r²SCAN+SOC run on monoclinic BrClF4HfK2 (space group Cm, No. 8) finished: electron band mass = 3.69 m0
SG4 run on cubic BiBr3Sr3 (space group Pm-3m, No. 221) (remark: without LO-TO splitting) finished: ω_max(Γ) = 154 1/cm